DFT results

Calculations on randomly distributed O interstitials in Co (P63/mmc, no. 194) (concentration of 3.1 per 100 lattice sites, magnetic moments initialized parallel, no lattice vibrations, isotropic average) with r2SCAN + Kubo-Greenwood on PBEsol geometries (remark: not checked against measurements; functionals differ widely on it; this functional tends to overestimate metals' moments) yield a single-spin-channel residual resistivity ρ_0 (spin parallel to the initial magnetisation) of 46 μΩ·cm and a spin-down residual resistivity (spin antiparallel to the initial moments) of 77 μΩ·cm.